Calculations on tetragonal HoO4Pa (I41/amd) with DFT (r2SCAN) yield a density of 10.01 g/cm³ and an energy above competing phases of -161 meV/atom. In the lab, LiGaSe2 (Pna21) shows a density of 4.24 g/cm³ (single crystal, calculated from X-ray cell). With r2SCAN+rVV10, we obtain for LiGaSe2 (Pna21) a density of 4.22 g/cm³, an energy above competing phases of -73 meV/atom and a cohesive energy of 3.55 eV/atom. With MS2, we obtain for rhombohedral Lu6MgPt7 (R-3) a density of 15.23 g/cm³ and a states at Fermi level of 0.45 per eV per atom. Calculations on tetragonal NbO4Sc (I-4m2) with DFT (r2SCAN) yield a density of 4.25 g/cm³, an energy above competing phases of 42 meV/atom and a cohesive energy of 6.94 eV/atom. With DFT (r2SCAN), we obtain for monoclinic BFe3Zn3 (Pm) a density of 6.88 g/cm³, an energy above competing phases of 273 meV/atom, a cohesive energy of 3.36 eV/atom and a states at Fermi level of 0.35 per eV per atom. Calculations on cubic AlBaO6SrTa (F-43m) with DFT (r2SCAN) yield a density of 7.17 g/cm³, an energy above competing phases of 11 meV/atom and a cohesive energy of 6.57 eV/atom. With r2SCAN+rVV10, we obtain for hexagonal BeF2SiSr2 (P63/mmc) a density of 3.70 g/cm³, an energy above competing phases of 64 meV/atom and a cohesive energy of 4.67 eV/atom. With DFT (r2SCAN), we obtain for monoclinic Nb8O21Sn (P2/c) a density of 5.37 g/cm³, an energy above competing phases of 0 meV/atom and a cohesive energy of 6.61 eV/atom.